First-principles data

1. V_O–2H complex near the o-Hf0.5Zr0.5O2(100)/a-SiO2 interface, distance from interface 1 into the amorphous SiO2: 1.9 Å: DFT (r2SCAN) (remark: one site in one model; the defect moves or rebonds away from this site; a nearby site is lower; a lower state of another sort isn't counted; the passivant doesn't stay bonded at the defect; not checked against measurements) binding energy (positive if bound) relative to 2 free H atoms (charge +2 before and after) 7.43 eV, binding energy (positive if bound) relative to 2 free H atoms (Fermi level at the VBM of orthorhombic Hf0.5Zr0.5O2) 9.49 eV
2. a Si vacancy with added 2 H near the interface of HfO2 on Si(001), 3.1 Å into the Si from interface 1, the upper (001) face of Si against HfO2: hybrid DFT (HSE06) (remark: one site in one model; includes a wider rearrangement of the stack; its rebonding leaves an atom further out short of a bond; the passivant doesn't stay bonded at the defect; its depth differs with its charge; not checked against measurements) binding energy (positive if bound) relative to 2 free H atoms (charge +2 before and after) 3.81 eV, binding energy (positive if bound) relative to 2 free H atoms (Fermi level at the VBM of Si) 5.43 eV
3. O vacancy with 2 added H atoms near the amorphous Al2O3/amorphous SiO2 interface, distance from interface 1 into the amorphous SiO2: 0.5 Å: HISS (remark: one site in one model; includes a wider rearrangement of the stack; not checked against measurements) binding energy (positive if bound) relative to 2 free H atoms (Fermi level at mid-gap of amorphous Al2O3) 5.41 eV
4. an In vacancy with added 2 H near the interface of amorphous HfO2 on amorphous In2O3, 0.8 Å into the amorphous In2O3 from interface 1: hybrid DFT (HSE06) (remark: one site in one model; includes a wider rearrangement of the stack; not checked against measurements) binding energy (positive if bound) relative to 2 free H atoms (Fermi level at the VBM of amorphous In2O3) 10.73 eV, binding energy (positive if bound) relative to 2 free H atoms (Fermi level at mid-gap of amorphous In2O3) 8.75 eV